Simulation summary

1. gas-phase insertion reaction of SiH$_2$ with BCl$_3$ giving BCl$_2$SiH$_2$Cl: ωB97X-D3(BJ) internuclear separation of the reacting B–Cl bond in the first reactant 1.74 angstrom, B–Cl Mayer bond order in the first reactant (reacting bond) 1.33, B Hirshfeld charge (first reactant) 0.16 e
2. gaseous BCl2(O2CH): PBE0-D3(BJ) central-atom-to-ligand B-Cl distance 1.742 angstrom, shortest centre–ligand B–O bond length 1.365 angstrom, maximum centre–ligand B–O bond distance 2.923 angstrom, partial charge on the central B from IAO population analysis 0.36 e, q(B) of the central atom from Bader analysis 2.19 e
3. gaseous BCl2(OH2)⁺, singlet, cation of: aquadichloroboron: ωB97X-D3(BJ) centre-to-ligand B–Cl distance 1.693 angstrom, internuclear separation R(B–O) 1.486 angstrom, Cl–B–Cl valence angle 132 deg, Cl-B-O bond angle 114 deg
4. intermediate in the gas-phase formation of NiHCl and BH$_2$Cl from NiCl$_2$ and BH$_3$ via ligand exchange, triplet, with both the old and the new bonds: ωB97X-D3(BJ) d(B–Cl) for the bond formed by the reaction 1.90 angstrom, Mayer bond order of the B–Cl bond formed in the reaction 0.88
5. gaseous BCl3(NCMe), NCMe: acetonitrile: PBE0-D3(BJ) central-atom-to-ligand B-Cl distance 1.823 angstrom, central-atom-to-ligand B-N distance 1.577 angstrom, partial charge on the central B from IAO population analysis 0.14 e, q(B) of the central atom from Bader analysis 2.08 e
6. gaseous BCl2(NCO), name: dichloro(isocyanato)borane: ωB97X-D3(BJ) centre-to-ligand B–Cl distance 1.744 angstrom, internuclear separation R(B–N) 1.413 angstrom, Cl–B–Cl valence angle 119 deg, smallest angle subtended at boron by its chlorine and nitrogen neighbours 120 deg, largest chlorine–boron–nitrogen bond angle 121 deg
7. gaseous BCl(PH3)⁻, doublet, rearranged, anion of: chloro(phosphine)boron: ωB97X-D3(BJ) internuclear separation R(B–Cl) 1.874 angstrom, internuclear separation R(B–P) 1.931 angstrom
8. gaseous BCl(NEtMe)⁻, singlet, anion of: chloro(ethylmethylamido)boron: ωB97X-D3(BJ) internuclear separation R(B–Cl) 1.969 angstrom, internuclear separation R(B–N) 1.439 angstrom, Cl-B-N bond angle 107 deg
9. the reactant complex of the gas-phase ligand exchange MoOCl3 + BH3 → MoH(O)Cl2 + BH2Cl, doublet: ωB97X-D3(BJ) d(B–Cl) for the bond formed by the reaction 3.62 angstrom, Mayer bond order of the B–Cl bond formed in the reaction 0.00
10. gaseous BCl2(NEtMe)⁺, doublet, cation of: dichloro(ethylmethylamino)borane: ωB97X-D3(BJ) centre-to-ligand B–Cl distance 1.711 angstrom, internuclear separation R(B–N) 1.516 angstrom, Cl–B–Cl valence angle 124 deg, Cl-B-N bond angle 118 deg
11. gaseous BCl2⁺, singlet, cation of: boron dichloride: ωB97X-D3(BJ) centre-to-ligand B–Cl distance 1.611 angstrom, Cl–B–Cl valence angle 180 deg
12. reactant complex (RC) for the ligand-exchange reaction BCl$_3$ + Al(C$_2$H$_5$)$_3$ → BCl$_2$CH$_2$CH$_3$ + Al(C$_2$H$_5$)$_2$Cl in the gas phase, singlet: ωB97X-D3(BJ) B–Cl distance (bond broken in the reaction) 1.76 angstrom, Mayer bond order for the boron–chlorine bond that undergoes cleavage in the reaction 1.19, Al–C distance (bond broken in the reaction) 1.97 angstrom, Mayer bond order for the aluminum–carbon bond that undergoes cleavage in the reaction 1.02, d(B–C) for the bond formed by the reaction 3.32 angstrom, Mayer bond order of the B–C bond formed in the reaction 0.00
13. exchange reaction BCl$_3$(g) + SiH$_3$N(CH$_3$)$_2$(g) → BCl$_2$N(CH$_3$)$_2$(g) + SiH$_3$Cl(g): ωB97X-D3(BJ) internuclear separation of the reacting B–Cl bond in the first reactant 1.74 angstrom, B–Cl Mayer bond order in the first reactant (reacting bond) 1.33, B Hirshfeld charge (first reactant) 0.16 e, Si–N interatomic distance for the bond undergoing reaction in the second reactant 1.72 angstrom, Si-N Mayer BO (reacting bond, reactant 2) 1.11, Hirshfeld charge at the Si center of the second reactant 0.34 e
14. transition state for the gas-phase ligand-exchange reaction VOCl$_3$ + BH$_3$ → VH(O)Cl$_2$ + BH$_2$Cl, singlet path, step 2 of 2: ωB97X-D3(BJ) d(B–Cl) for the bond formed by the reaction 1.89 angstrom, Mayer bond order of the B–Cl bond formed in the reaction 0.86
15. gaseous BCl(NH2)2, name: diaminochloroborane: ωB97X-D3(BJ) internuclear separation R(B–Cl) 1.793 angstrom, centre-to-ligand B–N distance 1.409 angstrom, Cl-B-N bond angle 118 deg, N–B–N valence angle 125 deg
16. gaseous BCl2(NHtBu): PBE0-D3(BJ) central-atom-to-ligand B-Cl distance 1.772 angstrom, central-atom-to-ligand B-N distance 1.384 angstrom, partial charge on the central B from IAO population analysis 0.23 e, q(B) of the central atom from Bader analysis 2.13 e